{"compound": "SiCl on Ru/Si-terminated RuSi(110) (CsCl type) with 14.4 F/nm² precoverage", "system": "0.97 nm² cell", "method": "rev-vdW-DF2", "remark": "the surface itself rearranges; the layer rearranges into a lower form than its reference; an adsorbed state may be short-lived; the layer has a lower arrangement that the search missed; the search may have missed a lower arrangement of the layer; may include a further rebuilding of the surface; the layer is metastable", "closest Si(ads)–Ru(surf) contact [angstrom]": 2.36, "shortest bond between an Si atom of the adsorbate and an Si atom of the surface [angstrom]": 2.41, "d_Si–Cl of the adsorbed species [angstrom]": 2.04}
{"compound": "SiH3SiH2 adsorbed on Ru(10-15) precovered with 1.8 acac per nm²", "system": "1.69 nm² cell, acac: acetylacetonate", "method": "rev-vdW-DF2", "remark": "an adsorbate has partly split; an adsorbed state may be short-lived", "closest Si(ads)–Ru(surf) contact [angstrom]": 2.33, "closest H(ads)–Ru(surf) contact [angstrom]": 1.68, "max. Si-H bond length (adsorbate) [angstrom]": 1.88, "silicon–silicon bond length in the adsorbate [angstrom]": 2.92}